Calculated properties

Crystal & Method & Remark & Thermochemical threshold Eth(0 K) [eV] \\
\hline
the gas-phase dissociative ionization e⁻ + WCl3 → WCl2⁺ + Cl + 2 e⁻ & B2GP-PLYP-D3(BJ)//ωB97X-D3(BJ) & not checked against measurements & 12.41 \\
gas-phase dissociative electron attachment e⁻ + Si(OH)(OEt) → Si(OH)⁻ + OEt & PBE0-D3(BJ)//ωB97X-D3(BJ) & not checked against measurements; a structure keeps a stray imaginary mode & 4.03 \\
gas-phase electron-impact dissociative ionization e + ZrCl4(AsH3) → ZrCl4⁺ + AsH3 + 2e & PBE0-D3(BJ)//ωB97X-D3(BJ) & not checked against measurements & 11.45 \\
gas-phase ion-pair dissociation e⁻ + AsFBr2 → AsFBr⁺ + Br⁻ + e⁻ & r2SCAN-D4//ωB97X-D3(BJ) & not checked against measurements & 8.15 \\